Calculations on Sc$_3$GaSe$_4$Te$_2$ [C2] with BEEF-vdW yield an average volume per atom of 27.6 Å3/atom.
Calculations on Ca$_2$SnSe$_2$S [Imm2] (biaxial ε$_∥$ = +1.5%, (001) plane) with LDA yield an E$_{strain}$ of 3.903 meV/atom and a ⟨σ$_∥$⟩ (tension positive) of 1.675 GPa.